Calculated properties

Task: estimate the DFT-PBEsol result for Pb2Pt2SSe3 (#99).
Answer: bulk modulus 69 GPa

Q: What does SevenNet-l3i5 (machine-learned potential) give for SrNbPSe2 (#123)?
A: The bulk modulus is 70 GPa.

Q: What does PET-OMat-S (machine-learned potential) give for Sc4TiAsTe2 (#10) (remark: not the ground state)?
A: The bulk modulus is 60 GPa.

Q: What does DFT-PBEsol give for FePt5 (#123)?
A: The bulk modulus is 266 GPa.

Task: estimate the SevenNet-0 (machine-learned potential) result for RuCoPt2Al6 (#156).
Answer: bulk modulus 140 GPa

Task: estimate the MACE-MPA-0 (machine-learned potential) result for Ni3Rh3Al2 (Pmmm).
Answer: bulk modulus 195 GPa

Q: What does SevenNet-l3i5 (machine-learned potential) give for LaIr2Ga2 (#139)?
A: The bulk modulus is 124 GPa.

Task: estimate the EAM (force field) result for CoPt6Ni5 (#65).
Answer: bulk modulus 217 GPa

Task: estimate the PET-OMat-S (machine-learned potential) result for AuNi3Sn3 (#8).
Answer: bulk modulus 104 GPa

Task: estimate the r2SCAN+D3(BJ) result for CTe2 (#64) (at 0.5 GPa).
Answer: bulk modulus 10 GPa

Q: What does Stillinger-Weber (force field) give for HgZn4SeTe4 (#8)?
A: The bulk modulus is 57 GPa.

Task: estimate the hybrid DFT (HSE06) result for Ba2SrAlO (#123) (using the Ba2SrInO cell parameters).
Answer: bulk modulus 32 GPa